Computed values

| formula | space group | theory | absorptive part ε2 of the interband dielectric function averaged from 800 to 2500 nm |
|---|---|---|---|
| Ga₃RhCa₂ | P6₃/mmc | r2SCAN | 28 |
| Cu₅Sc₆Ge | Immm | r2SCAN | 22 |
| Pt₆PdMo | P4/mmm | r2SCAN | 90 |
| AlGaZr | P6̄m2 | r2SCAN | 32 |